First-principles data

Task: estimate the DFT (PBEsol) result for KBrCl₂ (No. 166).
Answer: elastic constant C11 10.76 GPa, elastic constant C12 7.90 GPa, elastic constant C13 9.57 GPa, elastic constant C33 23.35 GPa, elastic constant C44 0.28 GPa and highest zone-centre vibration of the computed cell 273.3 cm⁻¹

Q: What does PET-MAD-S 1.6 (machine-learned potential) give for Mg₄LaZn₃ (No. 123) (remark: doubtful: the cell is unstable against strain in DFT)?
A: The bulk modulus is 48 GPa.

Task: estimate the r2SCAN meta-GGA result for D0a NbNi₃ (under biaxial strain of -1.6% in the (010) plane).
Answer: density of states within about 0.2 eV of the Fermi level 0.634 states/eV per atom, energy relative to the unstrained cell 8.253 meV/atom and mean in-plane stress, positive in tension -6.950 GPa

Q: What does HSE06 hybrid DFT give for NiInCu₂ (No. 119) (remark: without LO-TO splitting)?
A: The highest zone-center phonon frequency is 217 cm⁻¹.

Task: estimate the DFT (PBEsol) result for half-Heusler ZrPdSn.
Answer: Poisson's ratio (Hill average) 0.299, longitudinal speed of sound in a polycrystal 5.074 km/s, transverse speed of sound in a polycrystal 2.719 km/s and elastic Debye temperature 328.1 K

Q: What does PBEsol+D3 give for CuAl2O4 (Fd-3m)?
A: The net magnetic moment is 0.14 μB per atom.

Q: What does DFT (PBEsol) give for Be₂CdPbSe₄ (No. 82)?
A: The hole mass (harmonic mean over directions) is 0.507 m_e, the elastic constant C11 is 89.71 GPa, the elastic constant C12 is 49.51 GPa, the elastic constant C13 is 48.54 GPa and the elastic constant C33 is 47.52 GPa.

Q: What does rSCAN give for AuBO₂ (No. 122)?
A: The density of states within about 0.2 eV of the Fermi level is 0.344 states/eV per atom.

Q: What does MS2 give for V₂IrC (No. 160) (remark: doubtful: it includes the strain energy of another functional's geometry)?
A: The formation energy is -0.53 eV per atom.

Q: What does PET-OMat-S (machine-learned potential) give for K2NiF4-type Ca2SiO4 (I4/mmm)?
A: The mean lattice thermal conductivity at 300 K is 11.35 W/(m K), the lattice thermal conductivity across the c axis at 300 K is 12.34 W/(m K), the lattice thermal conductivity along the c axis at 300 K is 9.363 W/(m K) and the mean lattice thermal conductivity at 300 K with a single isotope of each element is 11.46 W/(m K).

Task: estimate the DFT (PBEsol) result for SrGeSeO₆ (No. 149).
Answer: bulk modulus 115 GPa

Task: estimate the WC result for Sc₂TeSe (No. 187).
Answer: density of states within about 0.2 eV of the Fermi level 0.725 states/eV per atom and mean Fermi velocity 2.847 10⁵ m/s